First-principles data

The etch step (*O)3SiF + H2O(g) + H2O(g) → (*O)2SiF(OH) + *OH + H2O(g) (H2O breaking the Si-O back bond, with a second H2O as the proton's relay) on a-SiO2 surface with OH coverage of 4.1 nm⁻² (Si center, neighbors before reaction F (1.58 Å), O (1.60 Å), O (1.61 Å) and O (1.63 Å), scission of the 1.61 Å bond, 1.45 nm² cell) was studied in rev-vdW-DF2//r²SCAN+rVV10 (remark: r2SCAN+rVV10 missed its lab check on barriers; a higher saddle may lie on the way; one patch of a glass that a learned potential made; one site of one small amorphous model; other bonds change too; the reference surface relaxed to a lower form; the surface is metastable, as it has a lower form), where its activation barrier relative to the adsorbed reactants equals 0.77 eV, its energy of the transition state with respect to the infinitely separated reactants equals -0.40 eV and its backward barrier from the surface-bound products equals 1.42 eV.